First-principles data

Calculations on yttrium replacing hafnium paired with a vacancy of oxygen at the 180-degree domain wall on (100) in polar orthorhombic (Pca21) HfO₂ (no sign change of the tetragonal order parameter at the wall, polar sheets in register, charge +1 defect at (x, y, z) = (0.5, 0, 0.5) and (0.25, -0.25, 0.75) of the nonpolar parent cell, 3-fold O site, one such defect every 51 Å² of wall) with r²SCAN+rVV10 yield a shortest yttrium bond at the most stable domain-wall position of 2.12 Å, a Bader partial charge of the yttrium atom at its most favorable site at the domain wall of 2.23 e, a shortest Y bond length in the preferred domain of 2.10 Å and an Y Bader charge in the more stable domain of 2.22 e.